Simulation summary

crystal; case; theory; remark; thermochemical threshold energy at 0 K [eV]
the gas-phase dissociative ionization e⁻ + IrOF3 → IrF3⁺ + O + 2 e⁻; -; ωB97M-V//ωB97X-D3(BJ); "not checked against measurements; unsure, as CCSD(T) disagrees; includes a large, rough spin-orbit shift; a ground state's spin is unsure"; 14.54
the gas-phase dissociative electron attachment e⁻ + Sn(hmds)2 → Sn(hmds) + hmds⁻; hmds: bis(trimethylsilyl)amido; r2SCAN-D4//ωB97X-D3(BJ); not checked against measurements; 0.69
gas-phase ion-pair dissociation e⁻ + InH(OH2) → In(OH2)⁺ + H⁻ + e⁻; -; B2GP-PLYP-D3(BJ)//ωB97X-D3(BJ); not checked against measurements; 6.97
gas-phase ion-pair dissociation e⁻ + P(O)H2 → PH2⁺ + O⁻ + e⁻; -; PBE0-D3(BJ)//ωB97X-D3(BJ); not checked against measurements; 13.22
dissociative (e,2e) ionization of gas-phase CoF(OH) to OH⁺ and neutral CoF; -; PBE0-D3(BJ)//ωB97X-D3(BJ); "not checked against measurements; a ground state's spin is unsure"; 17.15
gas-phase dissociative ionization e⁻ + MgCp(SMe) → Mg(SMe) + Cp⁺ + 2 e⁻; -; r2SCAN-D4//ωB97X-D3(BJ); not checked against measurements; 11.61
gas-phase dissociative electron attachment e⁻ + PHMe → PH⁻ + CH3; -; PBE0-D3(BJ)//ωB97X-D3(BJ); not checked against measurements; 1.91
gas-phase ion-pair dissociation e⁻ + CHF2Br → CF2Br⁺ + H⁻ + e⁻; -; B2GP-PLYP-D3(BJ)//ωB97X-D3(BJ); not checked against measurements; 12.03
gas-phase negative ion formation via e⁻ + VOCl → VO + Cl⁻; -; PBE0-D3(BJ)//ωB97X-D3(BJ); not checked against measurements; 0.77
gas-phase dissociative ionization e⁻ + Sn(CH2Ph)Cl3 → SnCl3 + CH2Ph⁺ + 2 e⁻; -; B2GP-PLYP-D3(BJ)//ωB97X-D3(BJ); not checked against measurements; 9.59
electron-attachment-induced NH2 loss from gas-phase WO2(NH2) giving WO2⁻; -; ωB97M-V//ωB97X-D3(BJ); not checked against measurements; 2.49
the gas-phase ion-pair formation e⁻ + AcOEt → OAc⁻ + C2H5⁺ + e⁻; parent molecule: ethyl acetate; PBE0-D3(BJ)//ωB97X-D3(BJ); not checked against measurements; 8.71
gas-phase ion-pair dissociation e⁻ + ZnFCl → ZnCl⁺ + F⁻ + e⁻; -; r2SCAN-D4//ωB97X-D3(BJ); not checked against measurements; 10.96
the gas-phase dissociative ionization e⁻ + IrFCl2 → IrFCl + Cl⁺ + 2 e⁻; -; ωB97M-V//ωB97X-D3(BJ); not checked against measurements; 15.41
the gas-phase dissociative ionization e⁻ + RhCl(PF3) → RhCl + PF3⁺ + 2 e⁻; -; PBE0-D3(BJ)//ωB97X-D3(BJ); "not checked against measurements; a ground state's spin is unsure"; 13.09
the gas-phase ion-pair formation e⁻ + Ge(CH2SiMe3)Cl3 → Ge(CH2SiMe3)Cl2⁺ + Cl⁻ + e⁻; -; r2SCAN-D4//ωB97X-D3(BJ); not checked against measurements; 7.54
gas-phase dissociative electron attachment e⁻ + GaCpCl2 → GaCpCl + Cl⁻; -; PBE0-D3(BJ)//ωB97X-D3(BJ); not checked against measurements; 0.57
the gas-phase dissociative ionization e⁻ + Zr(OH) → Zr + OH⁺ + 2 e⁻; -; r2SCAN-D4//ωB97X-D3(BJ); "not checked against measurements; an atom's spin-orbit lowering may be too small"; 18.18
process (CH2SiH3)2(g) + e⁻ → SiH3CHCH2SiH3(g) + H⁺(g) + 2e⁻; parent molecule: 1,4-disilabutane; ωB97M-V//ωB97X-D3(BJ); not checked against measurements; 17.46
free-electron attachment to vapor-phase CHF=CH with dissociation into C2HF and H⁻; parent molecule: 2-fluorovinyl radical; ωB97M-V//ωB97X-D3(BJ); not checked against measurements; 1.28
Cl atom elimination from SiHFClBr upon gas-phase electron capture to leave the SiHFBr⁻ anion; -; CCSD(T)//ωB97X-D3(BJ); not checked against measurements; 2.61
the gas-phase dissociative ionization e⁻ + SiCpF3 → SiF3 + Cp⁺ + 2 e⁻; -; r2SCAN-D4//ωB97X-D3(BJ); not checked against measurements; 11.42
gas-phase ion-pair dissociation e⁻ + AlHBr → AlBr⁺ + H⁻ + e⁻; -; ωB97M-V//ωB97X-D3(BJ); not checked against measurements; 9.69
YHCl⁺ + Cl + 2e⁻ channel in electron ionization of gaseous YHCl2; -; r2SCAN-D4//ωB97X-D3(BJ); not checked against measurements; 11.72
process GeCl(OH)2(g) + e⁻ → Ge(OH)2(g) + Cl⁺(g) + 2e⁻; -; CCSD(T)//ωB97X-D3(BJ); not checked against measurements; 14.68
gas-phase dissociative ionization e⁻ + HNMe2 → CH2NHMe⁺ + H + 2 e⁻; parent molecule: dimethylamine; ωB97M-V//ωB97X-D3(BJ); -; 9.68
the gas-phase dissociative ionization e⁻ + ZrCp(NMe2)3 → Zr(NMe2)3 + Cp⁺ + 2 e⁻; -; ωB97M-V//ωB97X-D3(BJ); not checked against measurements; 12.51
gas-phase dissociative electron attachment e⁻ + MoO2Cl(NEt2) → MoO2(NEt2)⁻ + Cl; -; ωB97M-V//ωB97X-D3(BJ); "not checked against measurements; far from the other functionals"; 2.63
gas-phase ion-pair formation e⁻ + ZnMe(iPr) → ZnMe⁻ + iPr⁺ + e⁻; -; r2SCAN-D4//ωB97X-D3(BJ); not checked against measurements; 9.10
the gas-phase dissociative electron attachment e⁻ + LaCl2(OiPr) → LaCl(OiPr)⁻ + Cl; -; B2GP-PLYP-D3(BJ)//ωB97X-D3(BJ); not checked against measurements; 4.32
gas-phase dissociative electron attachment e⁻ + GeH2(iPr) → GeH2 + iPr⁻; -; CCSD(T)//ωB97X-D3(BJ); not checked against measurements; 2.13
gas-phase ion-pair formation e⁻ + Hacnac → CH3C(O)CHC(CH3)NH⁻ + CH3⁺ + e⁻; parent molecule: 4-methylamino-3-penten-2-one; B2GP-PLYP-D3(BJ)//ωB97X-D3(BJ); not checked against measurements; 10.73